Calculated properties

clean Cu(111) versus hydroxylated monoclinic ZrO2(-111) with bridging OH at 4.5 per nm², initial uptake of tetrakis(dimethylamido)zirconium after the inhibitor bis(dimethylamino)dimethylsilane (100 Pa; a layer with a one-molecule gap in each cell wherever it stays), under 10 Pa of precursor | transition-state theory on r²SCAN+rVV10 (no better than guessing on published processes) (remark: this method missed its lab check on sticking probabilities; first steps on ideal surfaces, not a film's selectivity; this approach missed its lab check on selectivity; uptake on Cu(111) may be too high) | log10 of the uptake rate ratio of Cu(111) to ZrO2 at 150 °C: 0.0 | log10 of the uptake rate ratio of Cu(111) to ZrO2 at 250 °C: 0.0